Simulation summary

compound, symmetry, method, enthalpy of formation [eV atom⁻¹]
Mo2WAl, Fm-3m, PET-OMAD-S (machine-learned potential), 0.03
Si₂Sb₂TeSe₅, #1, rVV10, -0.28